Simulation summary

cubic Ni4 Sc1 Zn1 (F4̄3m), (2 1 1) surface, spin-restricted by r2SCAN meta-GGA -> surface formation energy 2.15 J m-2
rhombohedral Pd1 Rh1 (R3̄m), (0001) surface by r2SCAN meta-GGA -> surface formation energy 1.43 J m-2
Heusler Co₂TiAl, (3 3 1) surface by r2SCAN meta-GGA -> surface formation energy 2.80 J m-2
triclinic Ag16 Cu8 O32 P7 Pd1 (P1), (1 0 1̄) surface by r2SCAN meta-GGA (remark: perhaps lowered by a distortion) -> surface formation energy 0.44 J m-2
OsAl (Pm-3m), (221) surface by r²SCAN+rVV10 -> surface formation energy 3.07 J m-2
hexagonal Rh2 Y1 (P6₃/mmc), (101̄0) surface by r²SCAN+rVV10 -> surface formation energy 2.10 J m-2
Ta3Si4 (I4/mmm), (001) surface by r2SCAN meta-GGA -> surface formation energy 1.59 J m-2
orthorhombic Pd2 Se1 (Pnma), (1 1 1) surface by r2SCAN meta-GGA -> surface formation energy 0.51 J m-2
ZnSn(BO3)2 (R-3), (10-17) surface by r2SCAN meta-GGA -> surface formation energy 0.96 J m-2
orthorhombic perovskite praseodymium gallate, (1 0 0) surface by r2SCAN meta-GGA -> surface formation energy 1.40 J m-2
monoclinic Al1 In3 N4 (Cm), (3 1 3̄) surface by r²SCAN+rVV10 -> surface formation energy 1.77 J m-2
tetragonal Co1 La2 O4 (P4₂/ncm), (1 0 1) surface by r2SCAN meta-GGA (remark: may be polar) -> surface formation energy 1.15 J m-2
HoIn (Pm-3m), (210) surface by DFT (PBEsol) -> surface formation energy 1.19 J m-2
tetragonal La1 O1 Sb1 Zn1 (P4/nmm), (1 0 1) surface by r²SCAN+rVV10 -> surface formation energy 0.86 J m-2
CuAlSnS4 (Imma), (011) surface by r2SCAN meta-GGA (remark: may be polar) -> surface formation energy 0.55 J m-2
tetragonal As2 O2 Sr2 Zn3 (I4/mmm), (1 0 5) surface by r2SCAN meta-GGA -> surface formation energy 0.71 J m-2
tetragonal Cd1 Cu2 Y2 (P4/mbm), (0 0 1) surface by r2SCAN meta-GGA -> surface formation energy 1.24 J m-2
orthorhombic Al1 Nd2 Ni2 (Immm), (0 1 3) surface, spin-restricted by r2SCAN meta-GGA -> surface formation energy 1.20 J m-2
monoclinic Pd1 S6 Ta2 (C2/m), (2 0 1̄) surface by r²SCAN+rVV10 -> surface formation energy 0.19 J m-2
ScIrAl5 (P4/mmm), (103) surface by r2SCAN meta-GGA -> surface formation energy 1.68 J m-2
monoclinic Cu1 F4 Li2 (Pc), (1 0 2̄) surface by r2SCAN meta-GGA (remark: may be polar) -> surface formation energy 0.58 J m-2
tetragonal La16 Ni1 Si11 (P4̄), (2 1 1) surface, spin-restricted by r2SCAN meta-GGA -> surface formation energy 0.96 J m-2
tetragonal Ni13 Zn3 (I4/mmm), (1 0 2) surface by r2SCAN meta-GGA -> surface formation energy 1.91 J m-2
hexagonal Cu9 La1 Mg2 (P6₃/mmc), (101̄2) surface by r2SCAN meta-GGA -> surface formation energy 1.40 J m-2
orthorhombic Ba1 S2 Zn1 (Pnma), (0 0 1) surface by r2SCAN meta-GGA -> surface formation energy 0.59 J m-2
triclinic La8 O24 Sc7 V1 (P1̄), (1 1̄ 0) surface by r2SCAN meta-GGA -> surface formation energy 1.27 J m-2
orthorhombic C1 Ga3 N3 Si1 (Pmn2₁), (1 0 0) surface by r2SCAN meta-GGA -> surface formation energy 2.12 J m-2
orthorhombic Ca5 Ge8 Ni17 (Amm2), (0 2 1) surface, spin-restricted by r2SCAN meta-GGA -> surface formation energy 1.42 J m-2
CuFe8Ga7Te8O48 (P312), (0001) surface by r2SCAN meta-GGA (remark: may be polar) -> surface formation energy 1.91 J m-2
hexagonal Ga1 Ir1 Li1 (P6₃/mmc), (112̄0) surface by r2SCAN meta-GGA -> surface formation energy 1.31 J m-2
cubic As4 Ba4 Si1 (P4̄3n), (1 1 0) surface by r²SCAN+rVV10 (remark: perhaps lowered by a distortion) -> surface formation energy 0.93 J m-2
defect chalcopyrite ZnGa2S4 (I-4), (103) surface by r²SCAN+rVV10 -> surface formation energy 0.82 J m-2